First-principles data

- tetragonal LaOBr in No. 129: r2SCAN mean Bader basin volume (La) 19.6 Å³, mean Bader basin volume (O) 13.1 Å³, mean Bader basin volume (Br) 32.9 Å³
- Ca2AgScSe4 in P2/m: r2SCAN electron density of states mass 1.4 m_e, effective density of conduction states at 300 K 4.3e+19 per cm³, distance to the next conduction band 1.00 eV, hole mass 0.60 m_e, hole density of states mass 0.77 m_e, effective density of valence states at 300 K 1.7e+19 per cm³
- Ba2MnSe3 in Cmcm: r²SCAN+rVV10 electron effective mass 0.58 m_e
- triclinic C26H26Cu2N8O8 in No. 2: r²SCAN+rVV10 hole mass (along [01−1]) 1.8 m_e
- MgAuGa in Pnma: r2SCAN width of hyperbolic range 0.00 eV, mean interband ε2 from 800 to 2500 nm 50
- MnH2F6 in C2/c: HSE06 sizes of the largest moments within atomic spheres (Mn) 2.40 μB
- orthorhombic YAsTe in No. 62: r²SCAN+rVV10 elastic constant (C44) 69.7 GPa, elastic constant (C55) 39.9 GPa, elastic constant (C66) 37.3 GPa
- tetragonal IrNiTa2 in No. 139: r2SCAN absorption of a small sphere in water (400 to 700 nm) 12 μm²/μm³, absorption of a small sphere in water (700 to 1350 nm) 4.3 μm²/μm³